Compound, Space group, System, Functional, Quadrupole coupling eQVzz/h of ¹⁷O [MHz], Net spin on the atom (in its Voronoi cell) [electrons]
alpha-quartz SiO2, P3221, "N on O's site next to interstitial H, charge +1, spin 1/2, about C1 symmetry, nucleus: O with 2 Si at 1.58 to 1.63 Å, 2.7 Å from the atom with the most spin", r2SCAN on HSE06 geometries, -5.00, 0.042
monoclinic hafnium oxide, P2₁/c, "Niᵢ, charge +3, spin 1/2, about C1 symmetry, nucleus: O with 1 Ni at 1.83 Å and 3 Hf at 2.19 to 2.28 Å, 1.83 Å from the atom with the most spin", r2SCAN on HSE06 geometries, -6.06, -0.022